DFT results

[optB88-vdW//r2SCAN+rVV10] bare Ru(0001), reaction MoOF4 → MoOF3* + F*, 1.01 nm² cell (remark: not checked against measurements): ΔE_rxn (separated reactants → adsorbed products) = -2.05 eV
[r2SCAN+rVV10] clean Mo(110) surface, reaction MoCp2H2 → MoH(C5H5)2* + H* (MoCp2H2 = bis(cyclopentadienyl)dihydridomolybdenum) at a full inhibitor layer of acetic acid (bound by AcOH → C2H3O* + O* + ½ H2; 3.9 per nm²), 1.54 nm² supercell (remark: not checked against measurements; a spectator ligand has slipped on or left its metal): ΔE_rxn (separated reactants → adsorbed products) = -0.51 eV